Computed values

Q: What does scalar-relativistic r²SCAN give for a single gas-phase pair of neutral Sr and Ba atoms (unrestricted formalism, lowest electronic state obtained)?
A: The expectation value of the S² operator with the atoms 0.35 Å apart is 2.01, the expectation value of the S² operator with the atoms 0.4 Å apart is 2.01, the expectation value of the S² operator with the atoms 0.45 Å apart is 2.01, the expectation value of the S² operator with the atoms 0.5 Å apart is 2.01, the expectation value of the S² operator with the atoms 0.6 Å apart is 1.08 and the expectation value of the S² operator with the atoms 0.7 Å apart is 2.01.

Task: estimate the r2SCAN result for Ge at the Y position in bixbyite Y2O3 (ground-state configuration in each charge state) (remark: not checked against measurements).
Answer: relaxation volume for q = +1, EF at the VBM -10.2 Å3, relaxation volume for q = +1, EF at the CBM -5.9 Å3, biaxial strain coefficient of the defect formation energy ((001) plane, tensile positive), lowest value over all orientations, charge state +1, Fermi energy at the valence-band edge 60 meV/%, (dE_f/dε_∥)_max over orientations, (001) biaxial strain, tension positive, q = +1, EF = E_VBM 114 meV/%, dE_f/dε for uniaxial stress ∥ [110] (ε > 0 in tension, q = +1, EF = E_VBM, min. over orientations) -5 meV/% and max ∂E_form/∂ε for [110] uniaxial stress, tension positive, maximum taken over orientations, charge state q = +1, εF = VBM 54 meV/%

Q: What does PBEsol on r²SCAN+rVV10 geometries give for a shorted capacitor of wurtzite AlN (0001) between C-ended TaC(111) electrodes (8 cation planes thick, rock-salt TaC strained to fit the film, abrupt single-domain model) (remark: not checked against measurements)?
A: The internal electric field along the film normal (positive along the polarization) is 9.0 MV/cm.

Q: What does B2GP-PLYP-D3(BJ)//ωB97X-D3(BJ) give for gaseous Zr(vinyl)Cl3 (name: trichloro(vinyl)zirconium) (remark: not checked against measurements)?
A: The vertical ionization potential is 10.50 eV, the AIE is 9.37 eV, the EA_vert is 0.56 eV, the adiabatic electron affinity is 1.24 eV and the anion vertical detachment energy is 1.63 eV.

Q: What does scalar-relativistic r²SCAN give for a single gas-phase pair of neutral C and Se atoms (lowest-energy electronic solution found)?
A: The ε_HOMO(R = 0.4 Å) is -2.62 eV, the ε_HOMO(R = 0.45 Å) is -2.88 eV, the ε_HOMO(R = 0.5 Å) is -2.02 eV, the ε_HOMO(R = 0.6 Å) is -2.26 eV, the ε_HOMO(R = 0.7 Å) is -2.58 eV and the ε_HOMO(R = 0.8 Å) is -3.08 eV.

Task: estimate the r²SCAN+rVV10 result for the reaction O-H* + MoO2Br2 → O-MoO2Br* + HBr on amorphous Al2O3 with 7.2 OH/nm² (1.11 nm² surface unit cell) (remark: one patch of a glass that a learned potential made; other bonds change too; the slab has a lower form).
Answer: Bader charge on the reacting O atom in the transition state -1.27 e, Bader charge on the reacting H atom in the transition state 0.49 e, Bader charge on the reacting Mo atom in the transition state 2.52 e and Bader charge on the reacting Br atom in the transition state -0.59 e

Q: What does r2SCAN give for oxygen vacancy in amorphous In–Zn–O (In:Zn = 1:5) (remark: a learned potential made the glass; not checked against measurements)?
A: The standard deviation over samples of the long-range migration barrier from the deepest site, charge +2 is 0.25 eV.

Q: What does r²SCAN+rVV10 give for the reaction Si-O + NH3 → Si-NH2 + H-O of one molecule with one Si-O bond in amorphous phase of Si4O5N2 (initial state with the molecule adjacent, one site selected for a low TS, site geometry: d(Si–O) = 1.65 Å, ∠Si–O–Si = 91°, neighbors: 2 O + 2 N (attacked Si), 2 Si (leaving O)) (remark: a learned potential made the glass)?
A: The distance between the attacked Si and the leaving O is 1.73 Å, the distance of the molecule's nitrogen atom from the attacked silicon atom is 1.85 Å, the N(molecule)–H(transferred) distance is 1.02 Å and the distance of the transferred hydrogen atom from the leaving oxygen atom is 2.32 Å.

Q: What does RPBE on r²SCAN geometries give for Hf on Cu's site at the top of the slip by 1/6[11-2] on (111) in Cu (Fm-3m) (remark: not checked against measurements)?
A: The segregation energy at the site closest to the fault plane (negative = bound) is -0.100 eV.

Task: estimate the HISS + one-dimensional multiphonon theory with HSE06 coupling result for a substitutional Pt atom in diamond cubic Si (Fd-3m) (overall spin moment 0 μB when the defect charge is 0, 1 μB when it is -1) (remark: the spin is unsure; the carrier changes its orbital on the way; from an extrapolated curve; such values missed their lab check badly, and real capture can be far faster).
Answer: electron capture cross-section σn at 300 K via direct multiphonon emission, defect charge q = 0 before capture 6.6e-17 cm²

Q: What does ωB97M-V without VV10//ωB97X-D3(BJ) give for gaseous TiCl(OMe) (name: chloro(methoxo)titanium) (remark: not checked against measurements)?
A: The isotropic static electronic polarizability is 11.2 Å3.

Task: estimate the PBE0-D3(BJ)//ωB97X-D3(BJ) result for the gas-phase dissociative ionization e⁻ + GeCl3(NMe2) → GeCl3⁺ + NMe2 + 2 e⁻ (remark: not checked against measurements).
Answer: thermodynamic threshold energy at 0 K 11.44 eV

Task: estimate the scalar-relativistic Hartree-Fock result for a single gas-phase pair of neutral Ca and Mn atoms (lowest electronic state found, relative to the separated-atom limit) (remark: not checked against measurements).
Answer: interaction energy at a separation of 0.2 Å 9491.1 eV, interaction energy at a separation of 0.25 Å 5924.3 eV, interaction energy at a separation of 0.3 Å 3848.9 eV, interaction energy at a separation of 0.35 Å 2578.4 eV, interaction energy at a separation of 0.4 Å 1794.7 eV and interaction energy at a separation of 0.45 Å 1298.1 eV

Q: What does rev-vdW-DF2 give for the reaction Co(Cp)* → Co(cyclo[CCHCHCHCH])* + H* on Al/Co-terminated CoAl(110)?
A: The transition-state C–H bond length for the bond being broken is 1.55 Å, the absolute value of the transition-state imaginary frequency, frozen slab is 948 cm-1, the q_ads(TS), net Bader charge is -0.72 e and the ZPE correction to the forward barrier is -0.18 eV.

Task: estimate the r2SCAN result for an O atom (bonded to 1 In, 2 Ga and 1 Zn; 3.84 Å from the defect) at interstitial H (charge +1; as a hydroxyl; nearest metals In at 2.7 Å, In at 2.7 Å, Ga at 2.9 Å, In at 3.6 Å and Ga at 4.0 Å) in low-density amorphous InGaZnO4 (5.53 g/cm³) (remark: not checked against measurements; a learned potential made the glass; without the cell's charged background, about 0.2 eV higher per unit of positive charge; with the core hole its sign may differ).
Answer: O 1s binding energy shift in the initial-state approximation, relative to the O mean in the pristine film 0.32 eV and O 1s BE shift (initial state only, same atom, defective minus pristine) -0.03 eV

Q: What does r²SCAN+rVV10 on rescaled rev-vdW-DF2 geometries give for subsurface interstitial F under the Al-terminated γ-TiAl(110) surface (indices of the four-atom cell, 1.5 F atoms/nm², most stable site up to 2.15 Å deep) (remark: the same calculation in rev-vdW-DF2 missed its lab check on pure metals; the slab may have a lower magnetic state)?
A: The reaction energy for HF(g) → F(absorbed) + ½ H2(g) (negative if exothermic) is 0.54 eV and the E_rel with respect to F_ads is 2.15 eV.